{"formula": "reduced-density amorphous InGaZnO4 (ρ = 4.75 g cm⁻³)", "case": "Ga atom (bonded to 4 O; 3.52 Å from the defect) at interstitial H (charge -1; as H on metal; nearest metals In at 1.7 Å, Ga at 2.8 Å, Ga at 3.5 Å and Zn at 3.7 Å)", "xc": "r2SCAN meta-GGA", "remark": "not checked against measurements; a learned potential made the glass; usually not the lowest form at this charge; without the cell's charged background, about 0.2 eV higher per unit of positive charge; with the core hole its sign may differ", "initial-state Ga 1s core-level shift (CLS) from the mean Ga binding energy in the defect-free film [eV]": 0.46, "Ga 1s binding energy shift in the initial-state approximation, relative to the same atom without the defect [eV]": -0.08}